Simulation summary

* originally adsorbate-free (001) facet of anatase TiO₂ after an uptake of 10.9 HCl per nm², periodic surface cell, 1.28 nm² in area: r²SCAN+rVV10 (remark: a rebuilt layer, which a real surface needn't reach; from a provisional projection; the starting surface has a lower form) average ICOHP of the intact O–Ti back bonds before surface modification (lifted surface O bonded to 2 added H) -5.30 eV, mean ICOHP of unbroken O–Ti backbonds after surface modification (lifted surface O bound to 2 added H) -2.45 eV
* additional titanium atom in the amorphous HfO₂ matrix, average of the lowest-energy sites of the cells: PBEsol on r²SCAN geometries (remark: not checked against measurements; a learned potential made the glass; an electronic state is unsure; charge or spin leaves the guest in some cells; this method may prefer other sites) charge-state transition level (2+/+) referenced to the VBM 2.89 eV
* acac overlayer on the mixed Al/Ru termination of RuAl(110), 1.01 nm² cell, acac: acetylacetonate: optB88-vdW//rev-vdW-DF2 (remark: not checked against measurements) ΔEf per adsorbate at θ = 1.0 nm⁻² (ref. CH₄(g), H₂O(g), H₂(g)) 3.27 eV, ΔEf per adsorbate at θ = 2.0 nm⁻² (ref. CH₄(g), H₂O(g), H₂(g)) 3.22 eV, ΔEf per adsorbate at θ = 3.0 nm⁻² (ref. CH₄(g), H₂O(g), H₂(g)) 3.46 eV, ΔEf per adsorbate at θ = 3.9 nm⁻² (ref. CH₄(g), H₂O(g), H₂(g)) 4.14 eV
* Al(N(CH3)2)2Cl adsorbed on Al/Cu-terminated θ-CuAl2(101): optB88-vdW//rev-vdW-DF2 (remark: the same calculation in rev-vdW-DF2 missed its lab check) Ead (negative = bound) -2.55 eV, formation energy w.r.t. Al(s) + CH₄(g) + NH₃(g) + HCl(g) + H₂(g) -0.68 eV
* bare Ir(111) slab, F atom (in F5W; bonded to W; F-W 1.89 Å) of the adsorbed product of the step WF6 → WF5* + F*, surface coverage 0.98 nm⁻²: r²SCAN ΔSCF on r²SCAN+rVV10 geometries (remark: not checked against measurements; the product may have lower forms) F 1s BE shift, initial-state part (adsorbate-free surface WF added, reference: F bonded to W in gas-phase WF₆) -1.99 eV
* decomposition of SiH₂Cl₂* to SiHCl₂* + H* over silicon-terminated tetragonal WSi₂(112) with preadsorbed bromine (6.4 atoms/nm²), slab area 1.24 × 10⁻¹⁴ cm² per cell: rev-vdW-DF2 (remark: this method missed its lab check on clean surfaces' barriers; the layer has a lower arrangement that the search missed; the barrier may be too high, as the path starts above the reactants' lowest state; the surface itself rearranges; the layer rearranges into a higher form than its reference, and a lower one may exist) transition-state energy relative to the gas-phase reactant 1.34 eV
* amorphous In-Ga-Zn-O (In:Ga:Zn = 1:1:2), O atom (bonded to 1 Ga and 3 Zn; 2.60 Å from the defect) at an O vacancy holding one H (charge -1; as H on metal; the missing O was bonded to 2 Ga and 1 Zn; nearest metals Ga at 1.5 Å, Ga at 1.7 Å, Zn at 2.1 Å, Zn at 3.2 Å and Zn at 3.4 Å): r2SCAN (remark: not checked against measurements; a learned potential made the glass; metals trap two of the electrons, and in HSE06 such forms are almost never as stable as charge +1; without the cell's charged background, about 0.2 eV higher per unit of positive charge; with the core hole its sign may differ) O 1s binding energy shift without final-state effects, relative to the O average in the defect-free film 0.36 eV, O 1s binding energy shift in the initial-state approximation, relative to the same atom without the defect -0.33 eV
* a 4-atom Zn cluster on Mo(110), with half a layer of O in threefold hollows (2×1), unreacted with the surface: PBEsol (remark: the same calculation in r2SCAN+rVV10 missed its lab check; a larger cell may hold a lower, longer shape; rests on an intact structure that is metastable against reacting with the surface; the flat form isn't level) E_upright/heaped − E_flat 0.29 eV
* 4H-CSi (space group P6₃mc), Ga_Si–Hᵢ, 4H polytype, charge -1, spin 1/2, on the quasi-cubic site of Si, about Cs symmetry, nucleus: Si with 4 C at 1.85 to 1.90 Å, 3.9 Å from the atom with the most spin, mean of 2 alike: HSE06 (remark: this charge is never the stable one; the isotropic part lacks core polarization) ²⁹Si Fermi contact term -32.8 MHz, ²⁹Si anisotropic hyperfine parameter b (with A∥ = a + 2b) -4.03 MHz
* monoclinic HfO2 (space group P21/c), Nb on Hf's site next to Si on Hf's site, charge -2, spin 1/2, about C1 symmetry, nucleus: O with 3 Hf at 2.07 to 2.15 Å, 6.22 Å from the atom with the most spin: HSE06 (remark: may be spin-contaminated) ¹⁷O principal hyperfine coupling constant (smallest in magnitude) 23.5 MHz, principal component of A(¹⁷O) with the second-largest magnitude 23.6 MHz, ¹⁷O HFC principal value Aii (greatest in magnitude) 35.3 MHz, A_iso^core(¹⁷O) -2.59 MHz
* interstitial H in amorphous In-Si-Zn-O with an In:Si:Zn atomic ratio of 3:1:2, sample average: DD-PBE0 + transition-state theory with r²SCAN prefactors (remark: a learned potential made the glass; the activation energy is too high, to judge by measurements on In-Ga-Zn oxides) lg(D / cm² s⁻¹) at 100 °C, Fermi level at EC, with trapping at charge -1 -18.6, lg(D / cm² s⁻¹) at 200 °C, Fermi level at EC, with trapping at charge -1 -14.9, lg(D / cm² s⁻¹) at 300 °C, Fermi level at EC, with trapping at charge -1 -12.5, lg(D / cm² s⁻¹) at 400 °C, Fermi level at EC, with trapping at charge -1 -10.9
* (1̄11) HfF₄ surface, reaction Hf* + 4 F* + 2 C2H6(g) → Hf vacancy + HfF2(C2H5)2(g) + 2 HF(g) at a top Hf atom (originally bonded to 6 F), periodic surface cell, 1.78 nm² in area: ωB97M-V//r²SCAN+rVV10 (remark: r2SCAN+rVV10 missed its lab check on which materials etch) overall reaction energy, normalised to the number of atoms removed 7.69 eV